## reaction MoCp(CO)* → Mo(Cp)* + CO* on Mo(110)
rev-vdW-DF2 results
remark: this method missed its lab check; close to its periodic image, so may depend on the cell's size
Ea from the adsorbed reactant: 1.07 eV

## amorphous InGaZnO4 of low density (5.24 g/cm³), O atom (bonded to 2 In and 2 Zn; 2.71 Å from the defect) at an O vacancy (charge 0; the missing O was bonded to 1 In, 1 Ga and 1 Zn; nearest metals Ga at 1.5 Å, Zn at 1.7 Å, In at 2.3 Å, Zn at 3.0 Å and Zn at 3.2 Å)
DFT-r2SCAN results
remark: not checked against measurements; a learned potential made the glass; the structure isn't a minimum in HSE06; with the core hole its sign may differ
initial-state O 1s binding energy relative to the average for oxygen in the defect-free film: -0.03 eV
ΔEB(O 1s, initial state) with respect to the same site in the defect-free cell: 0.17 eV

## gaseous GeH3(OtBu), name: (tert-butoxy)germane
ωB97M-V without VV10//ωB97X-D3(BJ) results
remark: not checked against measurements
mean static electronic polarizability ⟨α⟩: 12.8 Å³

## Y,Mo-codoped polar orthorhombic ZrO2 (Pca2₁) with 12.5% Y and 6.25% Mo on the cation sites, stress-free, one quasi-random Zr26Y4Mo2O64 cell
r2SCAN+rVV10 results
remark: not checked against measurements; uncertain, as one strain is very soft
arithmetic mean of the Voigt and Reuss bulk moduli: 180 GPa
VRH shear modulus: 93 GPa

## chlorine incorporated in place of oxygen in an amorphous Ga-Zn-O network (Ga-to-Zn ratio of 1 to 1), at an O site originally bonded to Ga at 1.79 Å, Zn at 1.90 Å, Zn at 1.95 Å
HSE06 (relaxed in HSE06) results
remark: a learned potential made the glass; not checked against measurements; one site in one model
reaction energy Er for occupying the vacant O site from ½Cl2 (charge state going from 0 to +1, electron chemical potential at the CBM, negative if downhill): -1.14 eV
reaction energy Er for occupying the vacant O site from ½Cl2 (charge state going from +2 to +1, electron chemical potential at the CBM, negative if downhill): -2.98 eV

## single-layer SnS sheet with the SnS-type lattice, at -2% biaxial strain, relaxed from a polar start
HSE06 on r2SCAN+rVV10 geometries results
remark: not checked against measurements
2D polarisation P∥ parallel to the layer: 321 pC/m
effective charge per metal atom averaged over the polar displacement: 4.5 e

## gaseous ZrF3(NCMe), name: (acetonitrile)trifluorozirconium
ωB97M-V//ωB97X-D3(BJ) results
remark: not checked against measurements
adiabatic electron affinity (rearranged anion): 2.53 eV

## a-In–Ga–Zn–O with cation ratio In:Ga:Zn = 2:1:2, Zn atom (bonded to 5 O at 1.90 to 2.29 Å), defect-free, quenched sample 4
DFT-r2SCAN results
remark: such values missed their lab check; a learned potential made the glass
⁶⁷Zn quadrupole coupling C_Q (eQV_zz/h): 15.0 MHz
asymmetry parameter η of the electric field gradient tensor: 0.84

## zinc-blende GaAs (space group F-43m), B on Ga's site, neutral, 1e20 defects/cm³
HSE06 (partly with r2SCAN force constants) + T-matrix and Boltzmann transport results
remark: the same calculation in r2SCAN missed its lab check
mean phonon scattering rate at 0.5 THz due solely to defect-induced IFC changes: 0.0084 ns⁻¹
mean phonon scattering rate at 1 THz due solely to defect-induced IFC changes: 0.16 ns⁻¹
mean phonon scattering rate at 1.5 THz due solely to defect-induced IFC changes: 1.4 ns⁻¹
mean phonon scattering rate at 2 THz due solely to defect-induced IFC changes: 11 ns⁻¹
mean phonon scattering rate at 3 THz due solely to defect-induced IFC changes: 59 ns⁻¹
mean phonon scattering rate at 4 THz due solely to defect-induced IFC changes: 6.0 ns⁻¹

## surface of dried amorphous SiO2, with exposed Si atoms under strain and 1.4 free OH per square nanometre, C atom (in C9H17N2Zr; bonded to 3 H and N; one of 4 alike) of reacted ZrCp(NMe2)3 (split into C9H17N2Zr (on O) and C2H6N (on Si)), coverage 0.69 per nm²
r2SCAN+rVV10 results
remark: one small patch, and a learned potential made the glass; the surface is metastable, as it has a lower form; other products may be lower
internuclear distance of the carbon-hydrogen bond: 1.10 Å
internuclear distance of the carbon-nitrogen bond: 1.45 Å
Δz above the uppermost heavy atom of the adsorbate-free surface: 0.9 Å

## a-InGaO (In:Ga = 1:1), O atom (bonded to 2 In and 1 Ga at 1.77 to 2.17 Å), defect-free, quenched sample 4
DFT-r2SCAN results
remark: such values missed their lab check; a learned potential made the glass
¹⁷O quadrupole coupling constant (C_Q): 4.74 MHz
asymmetry parameter η of the electric field gradient tensor: 0.46

## RhTaGe (space group Pnma, #62), r2SCAN structure, axes b < a < c
LAK + Boltzmann transport with a constant mean free path results
remark: not checked against measurements
[ρ(B) − ρ(0)]/ρ(0) (orbital, B ⊥ J, mean of three axes, Bλ = 100 T nm): 3.3 %
[ρ(B) − ρ(0)]/ρ(0) (orbital, B ⊥ J, mean of three axes, Bλ = 1000 T nm): 140 %
relative resistivity change from orbital motion in a longitudinal magnetic field, averaged over three axes at Bℓ = 100 T nm: 1.1 %
relative resistivity change from orbital motion in a longitudinal magnetic field, averaged over three axes at Bℓ = 1000 T nm: 22 %

## amorphous HfO2 with 6.7 OH per 100 Å² of surface, reaction O-H* + HfI4 → O-HfI3* + HI at a full inhibitor layer of (dimethylamino)trimethylsilane (bound by SiMe3(NMe2) + H* → SiC3H9* + C2H7N; 2.5 per nm²), 1.19 nm² cell, gas at 10 Pa
transition-state theory on r2SCAN+rVV10 results
remark: not checked against measurements; one patch of a glass that a learned potential made; with estimated vibrations
log10 A (s⁻¹), reaction from the adsorbed state, 250 °C: 13.1
log10[k(250 °C)/s⁻¹] for the adsorbed precursor state reacting: -0.8

## a-InZnO (In:Zn = 1:2), O atom (neighbours Zn at 1.93 Å (which has 4 O), Zn at 1.96 Å (4 O), In at 2.05 Å (4 O); 3.01 Å from the defect) with the most spin in its sphere at an O vacancy (charge +1; the missing O was bonded to 1 In and 2 Zn; nearest metals Zn at 1.9 Å, Zn at 1.9 Å, In at 2.1 Å, Zn at 3.3 Å and Zn at 3.4 Å)
DFT-r2SCAN results
remark: a learned potential made the glass; this form is never the stable one in HSE06
spin-up minus spin-down s-electron count in the atomic PAW sphere: 0.006 electrons
spin-up minus spin-down p occupancy of the atom's PAW sphere: 0.076 electrons

## loss of one H atom from adsorbed CH3C to the surface, forming CH2C* and H*, on Si-terminated TiSi2 (C54) (111)
RPBE//rev-vdW-DF2 results
Ea from the adsorbed reactant: 0.73 eV

## In2O3 in the amorphous phase, O atom (bonded to 3 In; to 4 In without the defect; 2.76 Å from the defect) at an O vacancy holding one H (charge +1; as H on metal; the missing O was bonded to 4 In; nearest metals In at 1.9 Å, In at 2.2 Å, In at 2.3 Å, In at 2.5 Å and In at 3.7 Å)
LAK on r2SCAN geometries results
remark: such values missed their lab check; a learned potential made the glass; the sign means little, as η is near 1
¹⁷O quadrupole coupling constant (C_Q): 3.49 MHz